Simulation summary

crystal & space group & case & method & remark & result \\
\hline
Cu₂K₂S₄Th & C2/m & hole carriers & HSE06+SOC & - & Seebeck coefficient (1e+18 cm⁻³ doping, 300 K) 595 μV K⁻¹; Seebeck coefficient (1e+19 cm⁻³ doping, 300 K) 397 μV K⁻¹; Seebeck coefficient (1e+20 cm⁻³ doping, 300 K) 202 μV K⁻¹; Seebeck coefficient (1e+21 cm⁻³ doping, 300 K) 41 μV K⁻¹ \\
Bi₂O₄Pd & P4/ncc & n-type carriers & r2SCAN+SOC & The undoped crystal's own electrons and holes change the coefficient by 10 μV/K or more up to 10¹⁹ per cm³ at 300 K, up to 10²⁰ at 600 K and up to 10²⁰ at 900 K, and the second set's often at heavier doping and lower temperature too. Those values, of which some even have their sign reversed, hang on the gap, and on giving electrons and holes the same relaxation time. r2SCAN usually makes a gap too narrow. HSE06 gives these bands a gap of 1.43 eV & Seebeck coefficient (1e+18 cm⁻³ doping, 300 K) -175 μV K⁻¹; Seebeck coefficient (1e+19 cm⁻³ doping, 300 K) -312 μV K⁻¹; Seebeck coefficient (1e+20 cm⁻³ doping, 300 K) -144 μV K⁻¹; Seebeck coefficient (1e+21 cm⁻³ doping, 300 K) -40 μV K⁻¹ \\
CaBi6V4O20 & P-1 & electrons & HSE06+SOC & The electrons are so heavy that they may hop rather than move in bands, which the calculation assumes & Seebeck coefficient (1e+18 cm⁻³ doping, 300 K) -693 μV K⁻¹; Seebeck coefficient (1e+19 cm⁻³ doping, 300 K) -495 μV K⁻¹; Seebeck coefficient (1e+20 cm⁻³ doping, 300 K) -296 μV K⁻¹; Seebeck coefficient (1e+21 cm⁻³ doping, 300 K) -92 μV K⁻¹ \\
Cs₂F₆Si & Fm3̄m & hole carriers & r2SCAN+SOC & The holes are so heavy that they may hop rather than move in bands, which the calculation assumes & Seebeck coefficient (1e+18 cm⁻³ doping, 300 K) 889 μV K⁻¹; Seebeck coefficient (1e+19 cm⁻³ doping, 300 K) 691 μV K⁻¹; Seebeck coefficient (1e+20 cm⁻³ doping, 300 K) 492 μV K⁻¹; Seebeck coefficient (1e+21 cm⁻³ doping, 300 K) 292 μV K⁻¹ \\
SnBrCl & Pnma & electrons & r2SCAN+SOC & - & Seebeck coefficient (1e+18 cm⁻³ doping, 300 K) -556 μV K⁻¹; Seebeck coefficient (1e+19 cm⁻³ doping, 300 K) -359 μV K⁻¹; Seebeck coefficient (1e+20 cm⁻³ doping, 300 K) -169 μV K⁻¹; Seebeck coefficient (1e+21 cm⁻³ doping, 300 K) -31 μV K⁻¹ \\
As₄BeSi₂Zn & I4̄ & n-type carriers & HSE06+SOC & - & Seebeck coefficient (1e+18 cm⁻³ doping, 300 K) -499 μV K⁻¹; Seebeck coefficient (1e+19 cm⁻³ doping, 300 K) -303 μV K⁻¹; Seebeck coefficient (1e+20 cm⁻³ doping, 300 K) -127 μV K⁻¹; Seebeck coefficient (1e+21 cm⁻³ doping, 300 K) -37 μV K⁻¹ \\
F₇PaRb₂ & C2/c & n-type carriers & HSE06+SOC & The electrons are so heavy that they may hop rather than move in bands, which the calculation assumes & Seebeck coefficient (1e+18 cm⁻³ doping, 300 K) -832 μV K⁻¹; Seebeck coefficient (1e+19 cm⁻³ doping, 300 K) -633 μV K⁻¹; Seebeck coefficient (1e+20 cm⁻³ doping, 300 K) -434 μV K⁻¹; Seebeck coefficient (1e+21 cm⁻³ doping, 300 K) -233 μV K⁻¹ \\
Se₂TbTl & R3̄m & hole carriers & r2SCAN+SOC & - & Seebeck coefficient (1e+18 cm⁻³ doping, 300 K) 335 μV K⁻¹; Seebeck coefficient (1e+19 cm⁻³ doping, 300 K) 154 μV K⁻¹; Seebeck coefficient (1e+20 cm⁻³ doping, 300 K) 45 μV K⁻¹ \\